Simulation summary

crystal	symmetry	system	functional	remark	result
a shorted capacitor of polar (Pca21) Hf0.5Zr0.5O2 (111) between Ru(0001) electrodes	-	6 cation planes thick, ordered alloy, hcp Ru strained to fit the film, abrupt single-domain model, polarization counted from cubic fluorite, with Nb in place of the metal of the electrode's first plane at its top interface, polarized toward the top interface	PBEsol on r2SCAN+rVV10 geometries	not checked against measurements; the film became distorted at an interface	ΔSBH_n (top interface, relative to unmodified) -0.73 eV
hexagonal C2 Si1 Ti3	P6_3/mmc	diffusion of interstitial O, stable site: O in place of C, C pushed out, fastest path inside the (001) plane, 1 bar partial pressure of both H2O and H2, dilute, no compound forming	r2SCAN+rVV10 + harmonic transition-state theory on rescaled r2SCAN geometries and vibrations	not checked against measurements; the lowest interstitial has a host atom off its site, which may take a high barrier to reach; reaching this path from the most stable site may cost more; beyond the dilute limit, so only a formal value	log10 P (permeability in atoms/m/s, T = 100 °C) 10.8; log10 P (permeability in atoms/m/s, T = 400 °C) 15.1; log10 P (permeability in atoms/m/s, T = 800 °C) 17.2
bare Si(100), with buckled dimers (p(2×2))	-	band of the Mo-O stretch of O bonded to Mo and Si (one mode per cell) at the reacting site after the step MoO2Cl2 → MoO2Cl* + Cl*, 1.2 nm² cell	r2SCAN+rVV10	the product may have lower forms	mean bond length ⟨r⟩ of the stretching bonds 1.912 Å; bond-parallel Cartesian force constant k∥ between the two bonded atoms 16.9 eV/Å²
Ni in place of an interfacial Al atom in the Al3Sc(111)/Ti(0001) coincidence cell	-	replacing one Al atom 3.6 Å from the interface, one solute per 0.87 nm², 1:4 commensurate surface cells, twist angle 0°, in-plane strains of -1.6% and -1.6% in Ti	r2SCAN meta-GGA	not checked against measurements; an idealized interface, with no sites tried inside the Ti	bulk-to-segregation-site energy difference for the solute, substitutional in bulk Al3Sc as reference (negative = exothermic segregation) 0.30 eV
CaF2(111)	-	ligand transfer F* + SiCl4 → Cl* + SiFCl3, which hands Cl to a top Ca atom (originally bonded to 7 F), surface area of 1.52 nm² per cell	ωB97M-V//r2SCAN+rVV10	r2SCAN+rVV10 missed its lab check on barriers	activation energy from the initial state 0.40 eV
N adsorbed on the Mo(110) surface with 2.3 preadsorbed EtCp ligands per nm²	-	in-plane cell area 1.75 nm²	rev-vdW-DF2	this method missed its lab check on clean surfaces	formation energy with NH3(g) and H2(g) as reference states -0.92 eV
aqueous [Ti(C2H3O3)(OH)(H2O)4]²⁺	-	octahedral, singlet, ligand bound by 1 alcohol O, protonated at carboxyl O; ligand, in any protonation state: glycolate	ωB97M-V/SMD//B3LYP-D4 with no outer waters	-	ε_HOMO -11.288 eV; LUMO energy (may be a diffuse state) -0.496 eV; continuum solvation energy -937.7 kJ/mol; μ (center-of-mass origin) 15.90 D
α-cristobalite SiO2(101) slab bearing 4.9 single silanols (≡Si-OH) per square nanometer of surface	-	band of the O-H stretch of OH bonded to Hf (the lower in wavenumber of 2 such; one mode per cell) at the reacting site before the step O-HfCl(OH)2* + H2O → O-Hf(OH)3* + HCl (earlier: HfCl4 binds at O-H and loses Cl as HCl, then H2O replaces the grafted group's Cl with OH, releasing HCl (twice)), in-plane cell area of 1.6 nm²	rev-vdW-DF2	such values missed their lab check in r2SCAN+rVV10	harmonic wavenumber 3682 1/cm
metal-insulator-metal stack (monoclinic HfO2(010), W(110) electrodes, O excess of 5.6 atoms/nm²)	-	O vacancy (1.8 Å into the monoclinic HfO2(010) from the electrode's outer plane; nearest its centre are W at 2.0 Å, Hf at 2.0 Å and Hf at 2.2 Å) in a stack	PBEsol on r2SCAN geometries	atoms' shifts narrowly missed their lab check; one small model of the interface	defect-induced initial-state W 4f core-level shift for one atom 2.0 Å from the defect center -0.21 eV; defect-induced initial-state Hf 4f core-level shift for one atom 2.0 Å from the defect center -0.33 eV; defect-induced initial-state Hf 4f core-level shift for one atom 2.2 Å from the defect center -0.02 eV; defect-induced initial-state O 1s core-level shift for one atom 2.2 Å from the defect center -0.82 eV; defect-induced initial-state W 4f core-level shift for one atom 2.3 Å from the defect center -0.22 eV; defect-induced initial-state O 1s core-level shift for one atom 2.5 Å from the defect center -0.08 eV
a-In–Ga–Zn–O with cation ratio In:Ga:Zn = 5:1:3	-	O atom (bonded to 1 In and 3 Zn; 2.42 Å from the defect) at an O vacancy holding two H (charge 0; as two H on metals; the missing O was bonded to 2 In, 1 Ga and 1 Zn; nearest metals Zn at 2.1 Å, Ga at 2.1 Å, In at 2.2 Å, In at 2.3 Å and In at 3.4 Å)	HSE06 on r2SCAN geometries	such values missed their lab check; a learned potential made the glass	¹⁷O quadrupolar coupling constant C_Q -1.72 MHz
clean Ir(111) surface	-	surface Ir atom (bonded to 9 Ir, and to N of the adsorbate; 0.1 Å above the adsorbate-free surface's top heavy atom) beside intact adsorbed tBuNH2, 0.98 nm⁻² coverage	PBEsol ΔSCF on r2SCAN+rVV10 geometries	its lab check passed, but had no case like this	EB(Ir 4f7/2) (EF = 0, calibrated to one experimental line) 60.67 eV; EB(Ir 4f7/2) − EB(substrate Ir 4f7/2) -0.14 eV
near-interface V_O–F defect in an a-Al2O3/ML MoS2 stack	-	1.5 angstroms inside the Al2O3 (amorphous) from interface 1	HSE06+D3(BJ)	one site in one model; includes a wider rearrangement of the stack; a lower structure may be missing; not checked against measurements	binding energy (positive if bound) relative to interstitial F 5.2 Å into the amorphous Al2O3 (Fermi level at the VBM of monolayer MoS2) 1.13 eV; binding energy (positive if bound) relative to interstitial F 5.2 Å into the amorphous Al2O3 (Fermi level at mid-gap of monolayer MoS2) 1.13 eV; binding energy (positive if bound) relative to interstitial F 5.2 Å into the amorphous Al2O3 (Fermi level at the CBM of monolayer MoS2) 1.13 eV